According to DFT (PBEsol), Li2VNiS4 (#12) has a density of states within about 0.2 eV of the Fermi energy of 0.558 states/eV per atom, a spin polarisation in the vicinity of the Fermi level of 31.00 % and a maximum local spin moment of 1.116 μ_B. At the DFT (PBEsol) level, In5AlP6 (#8) (+1.5% uniaxial strain parallel to [001]) shows a volume of 24.6 Å3/atom.